Calculated properties

| compound | symmetry | case | theory | remark | result |
|---|---|---|---|---|---|
| niobium molybdenum carbide Nb3Mo3C4 | P4mm | at 2.5 GPa | DFT-LDA | - | DOS within ~0.2 eV of EF 0.486 states/eV per atom |
| LuFe6Ge3Si3 | P-6m2 | spins ferromagnetic | AM05 | doubtful: it includes the strain energy of another functional's geometry | E_form -0.51 eV atom⁻¹ |
| Mo2Se3Te | P3m1 | +1.5% uniaxial strain along [0001], other dimensions held | DFT-LDA | - | strain energy Es 0.893 meV atom⁻¹; σ (uniaxial, tension positive) 0.872 GPa |
| BaSrZrTiO6 | Pmm2 | -2.4% uniaxial strain along [001] | DFT (PBEsol) | doubtful: the result may have an error that comes from the set-up or the analysis | hole effective mass (harmonic mean over directions) 1.233 m_0 |
| IrCoAl2 intermetallic | P2_1 | - | DFT (PBE) | doubtful: it includes the strain energy of another functional's geometry | E_form -0.59 eV atom⁻¹ |
| pyrochlore Lu2Zr2O7 | - | - | DFT (PBEsol) | - | mass per unit volume 7.838 g/cm^3; average nearest-neighbor distance ⟨dNN⟩ 2.113 Å; lattice parameter a 10.30 Å; avg. NN distance at the Zr site (6 neighbors) 2.069 Å |
| NbReSe2Te2 | P2/m | - | DFT (PBE) | - | DOS within ~0.2 eV of EF 0.423 states/eV per atom |
| ZnSiN2 | P-6m2 | - | DFT-LDA | - | DOS within ~0.2 eV of EF 0.272 states/eV per atom; average Fermi velocity 5.175 10⁵ m/s |
| Ni4Cd3Ge3 | P2/m | at 15 GPa | DFT (PBEsol) | - | DOS within ~0.2 eV of EF 0.316 states/eV per atom |
| ZrSiSe (zirconium silicon selenide) | P4/nmm | - | DFT (PBEsol) | - | elastic constant C44 89.31 GPa; νH 0.221; polycrystalline longitudinal sound velocity 6.077 km s⁻¹; isotropic aggregate VS 3.636 km s⁻¹; Debye temperature ΘD from the average sound velocity 457.0 K |
| HfTi3CN3 | Amm2 | - | DFT (PBEsol) | - | average volume per atom 10.0 Å3/atom |
| SeS2 (selenium disulfide) | C2 | P1 order with 67% unlike pairs | PET-OMAD-S+D3(BJ) (machine-learned potential) | doubtful: it relaxed to a cell whose proportions differ from the given one's by over 8% | relative energy vs. the C2 ordering with 67% heteroatomic pairs -0.916 meV atom⁻¹ |